formula, system, functional, remark, "binding energy of occupied level 15 (counted from the highest, with levels of like energy grouped) [eV]", "binding energy of occupied level 16 (counted from the highest, with levels of like energy grouped) [eV]", "binding energy of occupied level 17 (counted from the highest, with levels of like energy grouped) [eV]", "binding energy of occupied level 18 (counted from the highest, with levels of like energy grouped) [eV]", "binding energy of occupied level 19 (counted from the highest, with levels of like energy grouped) [eV]", "binding energy of occupied level 20 (counted from the highest, with levels of like energy grouped) [eV]"
gaseous GeMe3(dmp), name: (3-dimethylaminopropyl)trimethylgermane, G0W0@ωB97X-D3(BJ)//ωB97X-D3(BJ), not checked against measurements, 20.2, 21.8, 22.0, 22.7, 22.9, 24.5